First-principles data

| Compound | Case | Method | Remark | log10(net TOF / s⁻¹) at 150 °C, without competing reactions | log10(net TOF / s⁻¹) at 250 °C, without competing reactions | log10(net TOF / s⁻¹) at 350 °C, without competing reactions | log10(net TOF / s⁻¹) at 450 °C, without competing reactions |
|---|---|---|---|---|---|---|---|
| dried a-SiO<sub>2</sub> substrate with strained Si exposed at the surface and free OH at 1.4 groups/nm² | reaction MoOCl4 → MoOCl3* + Cl*, 1.45 nm² supercell, gas pressure 10 Pa | transition-state theory on optB88-vdW//r2SCAN+rVV10 | r2SCAN+rVV10 missed its lab check on sticking probabilities; a higher saddle may lie on the way; an upper limit; no saddle was found; one patch of a glass that a learned potential made; the slab has a lower form | 4.2 | 4.2 | 4.1 | 4.1 |